At the HISS level, AgCo2 (space group P-3m1) shows a net spin moment of 1.4 μB per atom.